Computed values

| compound | symmetry | system | functional | density of states within about 0.2 eV of the Fermi level [states/eV per atom] | mean Fermi velocity [10⁵ m/s] |
|---|---|---|---|---|---|
| RuRh2Ag | P3m1 | on the lattice of RuCo2Ag | TASK | 1.119 | 3.645 |